{"formula": "Ti₂MoAlC₂", "sg": "#186", "case": "neutral titanium-on-aluminum antisite defect, 48-atom supercell, referenced to the pure elements", "xc": "r2SCAN", "ΔEf [eV]": 0.9}
{"formula": "BaSrCu2Ge6", "sg": "Amm2", "xc": "PBEsol", "E_f [eV/atom]": -0.4}
{"formula": "Fr₄IrO₄", "sg": "#12", "case": "neutral vacant francium site (6-fold site), simulation box of 36 atoms", "xc": "MS1", "remark": "not the ground state", "maximum local spin moment [μB]": 1.482}
{"formula": "EuHg(110) surface", "sg": "#221", "case": "slab thickness = 5.4 Å", "xc": "HISS", "theoretical energy band gap [eV]": 0.0}
{"formula": "RuRh₃", "case": "thin (100)-oriented layer, thickness ≈ 8 Å, Os substituted for the outermost Ru", "xc": "r2SCAN", "theoretical energy band gap [eV]": 0.0}
{"formula": "Hf₂Co₃Al", "sg": "#194", "xc": "r2SCAN", "E_f [eV/atom]": -0.4}
{"formula": "Hg₂Al₅In₃Sb₈Te₂", "sg": "#6", "xc": "N12", "average volume per atom [A^3/atom]": 32}
{"formula": "lithium hexafluoroantimonate", "sg": "#148", "xc": "PBEsol", "average volume per atom [A^3/atom]": 14}